With r2SCAN, we obtain for CMo4Ta (P4/nmm) a cell volume per atom of 14.2 Å3/atom.
Calculations on the (110) surface of Li6Ta4Mn5H30 (I-4) (no spin) with r2SCAN yield a surface formation energy of 0.96 J m⁻².
With r2SCAN, we obtain for the (101) surface plane of Cr3Ge (P4/mmm) a surface formation energy of 1.56 J m⁻².
With r2SCAN+rVV10, we obtain for MoSbO5 (Cc) a formation energy per atom of -1.84 eV/atom.
Calculations on Sc3Ru4Zn5 (P-3m1) with r2SCAN yield a cell volume per atom of 15.2 Å3/atom.
Calculations on AlCdCuTe3 (Cm) with HSE06+D3 yield a calculated direct gap Eg^dir of 1.65 eV, a calculated E_gap with SO coupling of 1.49 eV, a mass density of 5.69 g/cm^3 and a formation energy ΔEcp relative to the most competing phases of 18 meV/atom.
Calculations on CaIn2O2 (P-3m1) with r2SCAN yield a calculated direct gap Eg^dir of 1.29 eV.
Calculations on Se3Sn (Pnma) with r2SCAN+rVV10 yield a formation energy per atom of -0.27 eV/atom.
Calculations on LaN6NbTa2 (C2/m) with r2SCAN yield a calculated E_gap of 0.17 eV.
With GW (G0W0 from r2SCAN), we obtain for Si2O3NH (R3m) (start: r²SCAN) a calculated E_gap of 8.38 eV.
With r2SCAN, we obtain for Fe3La2Si4 (Cmcm) (NSP calculation) a cell volume per atom of 17.0 Å3/atom.
With r2SCAN, we obtain for CaMgO2 (calcium magnesium dioxide) (P4/mmm) a cell volume per atom of 12.4 Å3/atom.